DFT results

We ran HISS on a Si dangling bond back-bonded to three O atoms near the interface of SiO2 on Si0.75Ge0.25(001) strained to Si (3.6 Å into the amorphous SiO2 from interface 2, total charge +1, reaction: Si-H + H on an anion → bare Si + H2) (remark: one path at one site in one model; the same calculation in HSE06 missed its lab check) and found that its forward barrier height is 0.85 eV, its activation energy for the reverse reaction, Ea,r is 0.43 eV and its energy change of the reaction (products minus reactants) is 0.42 eV.

When a near-interface Ge dangling bond with three O back-bonds at GeO2/Ge(001) (3.7 Å into the amorphous GeO2 from interface 2, total charge 0, reaction: Ge• + H2 → Ge-H + H) is calculated with LC-ωPBE (remark: one path at one site in one model; not checked against measurements), the forward barrier height is 1.12 eV, the activation energy for the reverse reaction, Ea,r is 0.26 eV and the energy change of the reaction (products minus reactants) is 0.86 eV.

We ran LC-ωPBE on an O₂Si≡Si• centre near the SiO2/Si(110) interface (1.4 Å into the amorphous SiO2 from interface 1, total charge 0, reaction: Si• + NH3 → Si-NH2 + H) (remark: one path at one site in one model; the released atom ends up bonded, not free; an end point may not be fully relaxed; more than one step, with one saddle converged; not checked against measurements) and found that its forward barrier height is 0.20 eV.

We ran RPBE on a near-interface N dangling bond with three Ga back bonds for Si3N4 on polar-oriented GaN (0.9 Å into the GaN from interface 2, the N face, (000-1), of GaN against Si3N4, total charge 0, reaction: N-H → bare N + H on a nearby anion) (remark: one path at one site in one model; not checked against measurements) and found that its forward barrier height is 0.34 eV, its activation energy for the reverse reaction, Ea,r is 0.22 eV and its energy change of the reaction (products minus reactants) is 0.13 eV.

When an O vacancy near the interface of amorphous SiO2 on monolayer MoS2 (2.5 Å into the amorphous SiO2 from interface 1, total charge +1, reaction: Si-H-Si → Si-Si + H on a nearby anion) is calculated with HSE06+D3(BJ) (remark: one path at one site in one model; not checked against measurements), the forward barrier height is 2.79 eV.

When a defect-free In–O bond near the amorphous Al2O3/bixbyite In2O3(001) heterointerface (0.3 Å into the amorphous Al2O3 from interface 1, total charge 0, reaction: In-O + H2 → In-H + H-O) is calculated with r2SCAN+rVV10 (remark: one path at one site in one model; the bonds that change differ from those named; not checked against measurements), the forward barrier height is 0.23 eV.

When vacant O site near the boundary between non-crystalline SiO2 and non-crystalline InGaZnO4 (1.3 Å into the amorphous InGaZnO4 from interface 1, total charge 0, reaction: the O vacancy + H2 → 2 H on its cations) is calculated with r2SCAN+rVV10 (remark: one path at one site in one model; not checked against measurements), the forward barrier height is 0.63 eV, the activation energy for the reverse reaction, Ea,r is 0.83 eV and the energy change of the reaction (products minus reactants) is -0.20 eV.

When a Si_3≡C• defect near the interface of SiO2 on the polar faces of 4H-SiC (0.8 Å into the 4H-SiC from interface 2, the C face, (000-1), of 4H-SiC against SiO2, total charge 0, reaction: C-H → bare C + H on a nearby anion) is calculated with HSE (remark: one path at one site in one model; this method missed its lab check), the forward barrier height is 2.71 eV, the activation energy for the reverse reaction, Ea,r is 0.13 eV and the energy change of the reaction (products minus reactants) is 2.58 eV.

We ran HSE on vacant O site near the boundary between non-crystalline ZrO2 and non-crystalline Al2O3 (0.9 Å into the amorphous Al2O3 from interface 1, total charge +1, reaction: H in the O vacancy → the vacancy + H on a nearby anion) (remark: one path at one site in one model; not checked against measurements) and found that its forward barrier height is 3.05 eV.

We ran HSE on oxygen atom at a regular site near the amorphous HfO2/amorphous InGa3Zn2O8 interface (4.0 Å into the amorphous InGa3Zn2O8 from interface 2, total charge +1, reaction: O-H → H on another O, sought towards the channel's middle) (remark: one path at one site in one model; not checked against measurements) and found that its forward barrier height is 1.16 eV.

We ran HISS on an O vacancy near the interface of amorphous Al2O3 on amorphous SiO2 (0.6 Å into the amorphous Al2O3 from interface 1, total charge +2, reaction: H in the O vacancy + H on a nearby anion → the vacancy + H2) (remark: one path at one site in one model; the H2 is bound to the site; not checked against measurements) and found that its forward barrier height is 1.24 eV, its activation energy for the reverse reaction, Ea,r is 0.24 eV and its energy change of the reaction (products minus reactants) is 1.00 eV.

When oxygen atom at a regular site near the amorphous Al2O3/amorphous InGaZnO4 interface (1.2 Å into the amorphous Al2O3 from interface 1, total charge +1, reaction: O-H → H on another O, sought towards the channel's middle) is calculated with HSE (remark: one path at one site in one model; not checked against measurements), the forward barrier height is 0.29 eV.

We ran HSE on a Si dangling bond (backed by three Si) near the interface of HfO2 on Si(001) (0.7 Å into the Si from interface 2, the lower (001) face of Si against HfO2, total charge 0, reaction: Si• + NH3 → Si-NH2 + H) (remark: one path at one site in one model; the released atom ends up bonded, not free; more than one step, with one saddle converged; not checked against measurements) and found that its forward barrier height is 1.07 eV and its activation energy for the reverse reaction, Ea,r is 1.16 eV.

When an O vacancy near the interface of the (001) face of monoclinic HfO2 on amorphous SiO2 (5.9 Å into the monoclinic HfO2 from interface 1, total charge +1, reaction: H in the O vacancy → the vacancy + H on a nearby anion) is calculated with r²SCAN (remark: one path at one site in one model; a doubtful saddle; no saddle lies above both ends; not checked against measurements), the forward barrier height is 2.93 eV and the activation energy for the reverse reaction, Ea,r is 0.00 eV.

We ran r2SCAN+rVV10 on an N dangling bond (backed by two Si) near the interface of Si3N4 on the polar faces of Al0.25Ga0.75N (1.8 Å into the amorphous Si3N4 from interface 2, the N face, (000-1), of Al0.25Ga0.75N against Si3N4, total charge 0, reaction: among the atoms of N• + H2, a step that breaks N-H and N-H and forms N-Si, N-H and Si-H) (remark: one path at one site in one model; a more direct path may be much lower; not checked against measurements) and found that its forward barrier height is 2.12 eV.

We ran RPBE on Si dangling bond with two Si and one O back bonds near the interface of Si(001) with a Hf0.5Zr0.5O2/SiO2 stack (0.6 Å into the Si from interface 1, the upper (001) face of Si against SiO2, total charge 0, reaction: Si• + H2 → Si-H + H) (remark: one path at one site in one model; the released atom ends up bonded, not free; the same calculation in HSE06 missed its lab check) and found that its forward barrier height is 0.79 eV, its activation energy for the reverse reaction, Ea,r is 0.57 eV and its energy change of the reaction (products minus reactants) is 0.22 eV.